First-principles data

PBEsol+DMFT gives trigonal Rh2In3 (space group P-3m1) a largest lasting moment of a d shell in the paramagnet of 0.046 μB, a largest instantaneous moment of a d shell of 1.133 μB and a mass enhancement of the quasiparticles of 1.084. PBEsol+DMFT gives orthorhombic MnNi5 (space group Cmmm) (in the TaNi5 lattice) a largest lasting moment of a d shell in the paramagnet of 3.610 μB and a largest instantaneous moment of a d shell of 3.757 μB. PBEsol+DMFT gives RuAl (space group P213) a largest lasting moment of a d shell in the paramagnet of 0.166 μB, a largest instantaneous moment of a d shell of 1.450 μB and a mass enhancement of the quasiparticles of 1.238. PBEsol+DMFT gives monoclinic HfFe5 (space group P2/m) a largest lasting moment of a d shell in the paramagnet of 2.043 μB and a largest instantaneous moment of a d shell of 2.480 μB.